Calculations on L12 FePd3 (NSP calculation) with r2SCAN yield a V/N of 14 A^3/atom.
With SCAN, we obtain for PbZnSSe (No. 186) a V/N of 28 A^3/atom.